- orthorhombic Pd3Te2 [Cmcm], dilute-limit Al incorporation: r2SCAN (remark: it replaces Te) solution energy at the solubility limit 0.56 eV, ΔV on adding the solute -9.5 Å³ per solute atom